Calculated properties

(Be, Te) co-doped GaAs–25% AlAs (10^18.6 cm⁻³ Be, 10^17.55 cm⁻³ Te) annealed at 400 °C after growth at 400 °C in 10^−1 bar of hydrogen at anion share 1 | HSE (33% exact exchange) defect energies in mass action | log₁₀ of the valence-band hole concentration in cm⁻³ 18.33 | thermodynamic supersaturation 0.433 eV
10^17 cm⁻³ Na-doped SnS from growth at 400 °C and anion share 1 | VASP (PBEsol) | log₁₀ of the valence-band hole concentration in cm⁻³ 19.38 | log10 of the solubility limit in cm⁻³ 20.31 | thermodynamic supersaturation -0.621 eV
10^20.7 cm⁻³ Nb-doped MoSe2 from growth at 1100 °C and anion share 0.7 | VASP (PBEsol with hybrid band edges) | log₁₀ of the valence-band hole concentration in cm⁻³ 20.70 | thermodynamic supersaturation -0.0432 eV
10^19.8 cm⁻³ Mg-doped GaAs from growth at 1000 °C and anion share 0.72 | VASP (PBEsol) | log₁₀ of the valence-band hole concentration in cm⁻³ 19.80 | acceptor level above the valence band maximum 0.0202 eV | log10 of the solubility limit in cm⁻³ 20.04 | thermodynamic supersaturation -0.126 eV